Computed values

cubic Ir$_7$Er$_4$Ge$_6$ (space group Im$\bar{3}$m, No. 229); r²SCAN; σ$_{abs}$/V for a small spherical nanoparticle in water at λ = 400–700 nm: 7.8 μm²/μm³; σ$_{abs}$/V for a small spherical nanoparticle in water at λ = 700–1350 nm: 3.0 μm²/μm³
monoclinic V$_4$Y$_2$Si$_3$C$_3$ (space group C2/c, No. 15); r²SCAN; net magnetization: 0.0 Bohr magnetons per atom
monoclinic AlPd$_2$Y$_2$ (space group C2/c, No. 15); r²SCAN; E$_f$: -0.9 eV atom⁻¹
cubic Sn$_4$Rh$_4$La$_3$ (space group I$\bar{4}$3m, No. 217); r²SCAN; DOS at the Fermi level: 0.45 per eV per atom
monoclinic RhLa$_4$Se$_2$S (space group P2/m, No. 10); r²SCAN+rVV10; La 5d orbital occupancy per atom: 2.0; DOS-weighted average of E − E$_F$ over occupied La 5d states: -2.80 eV; La 4f orbital occupancy per atom: 0.2; DOS-weighted average of E − E$_F$ over occupied La 4f states: -2.42 eV; Rh 4d orbital occupancy per atom: 8.3; DOS-weighted average of E − E$_F$ over occupied Rh 4d states: -2.46 eV
trigonal Nb$_2$ZnRa$_3$O$_9$ (space group P$\bar{3}$m1, No. 164); r²SCAN; electron DOS effective mass: 1.4 mₑ; 300 K effective density of conduction-band states N$_C$: 3.9e+19 per cm³; energy offset of the second conduction band from the first: 0.13 eV; effective mass (holes): 2.0 mₑ; hole density-of-states effective mass: 5.0 mₑ; hole effective density of states (Nv) at 300 K: 2.8e+20 per cm³
orthorhombic MnKBr$_3$ (space group Pnma, No. 62); r²SCAN+U+rVV10; EFG V$_{zz}$ (K): -0.70 ×10²¹ V/m²; (V$_{xx}$ − V$_{yy}$)/V$_{zz}$ at the K site: 0.81; magnitude of e²qQ/h at the K site: 1.03 MHz; K NQR frequency ν$_{NQR}$ (highest line): 0.566 MHz; EFG V$_{zz}$ (Mn): -2.11 ×10²¹ V/m²; (V$_{xx}$ − V$_{yy}$)/V$_{zz}$ at the Mn site: 0.69
rhombohedral SnPtRu$_2$Sc$_4$ (space group R$\bar{3}$m, No. 166); r²SCAN; DOS at the Fermi level: 0.38 per eV per atom
orthorhombic SnK$_2$Cl$_4$ (space group Cmmm, No. 65); r²SCAN+rVV10; b-axis hole mass m$_h$,b: 2.9 mₑ; effective mass of holes in the c direction: 4.4 mₑ; hole effective mass along [100]: 6.4 mₑ
monoclinic SnCs$_3$Sb$_3$ (space group Cm, No. 8), 119Sn Mössbauer spectrum; r²SCAN+rVV10; Sn isomer shift δ (vs. CaSnO$_3$ or SnO$_2$): 2.39 mm/s; quadrupolar splitting for Sn: 1.30 mm/s; EFG V$_{zz}$ (Sn): -15.3 ×10²¹ V/m²; (V$_{xx}$ − V$_{yy}$)/V$_{zz}$ at the Sn site: 0.40
trigonal SmCs$_3$Sb$_2$O$_6$ (space group P$\bar{3}$m1, No. 164); r²SCAN (remark: 4f levels left out); E_above_hull: 0.0 meV/atom; crystal density: 5.39 g/cm3; ΔE$_f$ with SOC: -2.112 eV atom⁻¹
monoclinic MnBr$_2$·2H$_2$O (space group C2/m, No. 12); r²SCAN+U+rVV10 shifted to the HSE06 gap; direct absorption onset at α = 1 μm⁻¹: 5.22 eV; calculated absorption onset relative to the band gap: 0.38 eV; direct absorption onset at α = 10 μm⁻¹: 6.02 eV; direct absorption coefficient at 589 nm: 0.00 per μm; ideal solar cell efficiency for a 0.5 μm thick absorber with direct absorption only: 0.0 %
potarite (PdHg) (space group P4/mmm); r²SCAN; Im ε$_{inter}$ at ħω = 0.5 eV: 21; Im ε$_{inter}$ at ħω = 0.75 eV: 16; Im ε$_{inter}$ at ħω = 1 eV: 15; Im ε$_{inter}$ at ħω = 1.25 eV: 14; Im ε$_{inter}$ at ħω = 1.5 eV: 11; Im ε$_{inter}$ at ħω = 2 eV: 12
orthorhombic ZnN$_2$H$_6$Cl$_2$ (space group Ima2, No. 46); r²SCAN+rVV10; E_above_hull: 0.0 meV/atom; cohesive energy of the solid: 3.31 eV atom⁻¹; crystal density: 2.24 g/cm3; vs measured: ZnN2H6Cl2 (orthorhombic, Imma): density 2.1 g/cm³
cubic Cr (space group Im$\bar{3}$m, No. 229); r²SCAN; DOS at the Fermi level: 0.10 per eV per atom
monoclinic In$_5$Co$_2$Ti$_4$ (space group P2/m, No. 10); r²SCAN; minimum titanium–cobalt bond distance d$_{min}$: 2.47 angstrom; minimum cobalt–indium bond distance d$_{min}$: 2.73 angstrom; shortest In–In bond length: 2.94 angstrom
orthorhombic Ni$_2$SiP (space group Pbca, No. 61); r²SCAN; DOS at the Fermi level: 0.35 per eV per atom
tetragonal PdNi$_2$Hf (space group P4/mmm, No. 123); r²SCAN; bare plasma frequency ω$_{pl}$: 2.55 eV; root-mean-square Fermi velocity: 3.90 ×10⁵ m/s; resistivity–mean free path product (ρλ): 45.6 ×10⁻¹⁶ Ω m²; lowest free-carrier plasma energy: 2.22 eV; Drude plasma energy (maximum over directions): 2.70 eV; best-axis ρλ: 39.5 ×10⁻¹⁶ Ω m²
cubic PdRhMgSc (space group F$\bar{4}$3m, No. 216); r²SCAN; DOS at the Fermi level: 0.46 per eV per atom
Nb2PdSn (space group P4/mmm); r²SCAN; DOS at the Fermi level (SOC included): 0.84 per eV per atom
B20 RhSi; r²SCAN; Rh 4d orbital occupancy per atom: 8.4; DOS-weighted average of E − E$_F$ over occupied Rh 4d states: -3.54 eV; Si 3p orbital occupancy per atom: 2.6; DOS-weighted average of E − E$_F$ over occupied Si 3p states: -5.10 eV
monoclinic Cu$_3$Te$_2$O$_6$F$_2$ (space group C2/m, No. 12); r²SCAN+rVV10; net magnetization: 0.0 Bohr magnetons per atom
orthorhombic InZnTiMg (space group Pmmm, No. 47); r²SCAN; net magnetization: 0.0 Bohr magnetons per atom
orthorhombic FeCs$_2$Te$_2$ (space group Ibam, No. 72); r²SCAN+rVV10; hole effective mass along [100]: 19 mₑ; effective mass of holes in the c direction: 21 mₑ